{"formula": "orthorhombic cesium lead bromide(010) slab", "sg": "No. 62", "case": "9.0 Å thick", "xc": "PBE+D3(BJ)", "calculated Eg [eV]": 3.16}
{"formula": "monoclinic HfSnS₄", "sg": "No. 4", "xc": "PBE", "calculated Eg [eV]": 0.84}